a-SiO2 slab with 4.1 surface OH per nm², reaction O-H* + MoCl5 → O-MoCl4* + HCl at a full inhibitor layer of benzotriazole (bound by benzotriazole + OH* → C6H4N3* + H2O; 2.1 per nm²), lateral cell area: 1.45 nm² by rev-vdW-DF2//r2SCAN+rVV10 (remark: not checked against measurements; one patch of a glass that a learned potential made; the slab has a lower form) => E_TS − E(separated reactants) 0.13 eV, activation energy from the adsorbed state 0.91 eV, TS energy on the inhibited surface relative to that on the uninhibited surface, each at its best site 0.44 eV, ΔE_r for forming the adsorbed products from the non-interacting reactants -0.05 eV, ΔE_rxn (separated reactants → separated products) -0.08 eV